With r2SCAN+U, we obtain for Pd<sub>3</sub>CoBi<sub>2</sub>O<sub>8</sub> (P-1) a field gradient Vzz (Bi) of -30.8 ×10²¹ V/m², a field gradient's asymmetry (Bi) of 0.66, a quadrupole coupling size (Bi) of 314 MHz, a highest NQR line (Bi) of 50.4 MHz, a field gradient Vzz (Co) of 2.90 ×10²¹ V/m² and a field gradient's asymmetry (Co) of 0.67.
Calculations on Pd<sub>10</sub>LaCa (Pmmm) with r2SCAN meta-GGA yield a field gradient Vzz (Ca) of 2.71 ×10²¹ V/m², a field gradient's asymmetry (Ca) of 0.03, a quadrupole coupling size (Ca) of 2.67 MHz, a highest NQR line (Ca) of 0.573 MHz, a field gradient Vzz (La) of 9.48 ×10²¹ V/m² and a field gradient's asymmetry (La) of 0.00.
With r2SCAN meta-GGA, we obtain for Pd<sub>5</sub>NiAs<sub>4</sub> (C2/m) a field gradient Vzz (Ni) of 0.72 ×10²¹ V/m², a field gradient's asymmetry (Ni) of 0.39, a quadrupole coupling size (Ni) of 2.80 MHz and a highest NQR line (Ni) of 1.44 MHz.
Calculations on UZnBa<sub>2</sub>Te<sub>5</sub> (Cmc2<sub>1</sub>) with r2SCAN+rVV10 yield a field gradient Vzz (Zn) of 3.91 ×10²¹ V/m², a field gradient's asymmetry (Zn) of 0.85, a quadrupole coupling size (Zn) of 11.5 MHz and a highest NQR line (Zn) of 3.13 MHz.